Task: estimate the mBJ result for SnSi2O6 (C222) (on the lattice of TiSi2O6).
Answer: theoretical minimum direct band gap 5.624 eV

Task: estimate the HSE06@PBE result for Al2PAs (#160) (+3% biaxial strain in the (0001) plane, other dimensions held).
Answer: theoretical minimum direct band gap 2.511 eV

Q: What does r2SCAN+D3(BJ) give for Li4MgZnSiGeO8 (#6) (at 3 GPa)?
A: The theoretical minimum direct band gap is 4.833 eV.

Task: estimate the HSE06@PBE result for TlInSeTe (#46) (-2% biaxial strain in the (010) plane).
Answer: theoretical minimum direct band gap 0.638 eV